DFT results

Calculations on the vacancy–Be complex (VGa–BeGa) in α-gallium nitride (charge -1, spin 3/2, about C1 symmetry, nucleus: Ga with 4 N at 1.93 to 1.95 Å, 3.93 Å from the atom with the most spin) with DFT-HSE06 (remark: the isotropic part lacks core polarization) yield a ⁶⁹Ga A-tensor eigenvalue of least magnitude of -30.3 MHz, a ⁶⁹Ga A-tensor eigenvalue of intermediate magnitude of -32.7 MHz and a largest-magnitude principal value of the ⁶⁹Ga hyperfine tensor of -33.6 MHz.
Calculations on Co on Ga's site in zinc-blende GaAs [F-43m] (charge -1, spin 3/2, about Td symmetry, nucleus: Ga with 4 As at 2.45 to 2.46 Å, 6.94 Å from the atom with the most spin, mean of 12 alike) with DFT-HSE06 (remark: the isotropic part lacks core polarization) yield a ⁶⁹Ga A-tensor eigenvalue of least magnitude of -0.46 MHz, a ⁶⁹Ga A-tensor eigenvalue of intermediate magnitude of -0.60 MHz and a largest-magnitude principal value of the ⁶⁹Ga hyperfine tensor of -0.63 MHz.